ZrVP (P-62m), fixed ZrMoP cell / rMS-RPBEl / magnetic moment 0.46 μB per atom
CaBa2Br6 (R-3m) / r2SCAN+rVV10 / volume 37.9 Å³ per atom